Calculated properties

r²SCAN run on CuTaW₃S₈ [P6₃/mmc, No. 194] finished: bulk modulus = 82 GPa